We ran DFT (r2SCAN) on tetragonal SnCd$_{3}$Te$_{4}$ (tin cadmium telluride) [I$\bar{4}$2m, tetragonal] (remark: doubtful) and found that its electron effective mass m* is 0.26 m_e. We ran DFT-PBEsol on rhombohedral Pb5SSeTe3 [R3m] and found that its electron effective mass m* is 0.12 m_e. We ran vdW-DF2 on triclinic ZnInAlSeTe$_{3}$ [P1, triclinic] and found that its electron effective mass m* is 0.11 m_e. We ran rSCAN on monoclinic NaAlTe$_{2}$ (sodium aluminum telluride) [C2, monoclinic] and found that its electron effective mass m* is 0.83 m_e. When rhombohedral MgGeTe$_{2}$ [R$\bar{3}$m, rhombohedral] is calculated with DFT (r2SCAN) (remark: doubtful), the electron effective mass m* is 0.20 m_e. We ran vdW-DF2 on monoclinic BaMgPtO$_{3}$ (barium magnesium platinum oxide) [C2/m, monoclinic] (remark: doubtful) and found that its electron effective mass m* is 0.46 m_e. When orthorhombic SrMgC$_{4}$ (strontium magnesium carbide) [Cmmm, orthorhombic] is calculated with DFT (LDA), the electron effective mass m* is 0.50 m_e. We ran r²SCAN+rVV10 on CaIn2O4 [Fd-3m] and found that its electron effective mass m* is 0.31 m_e.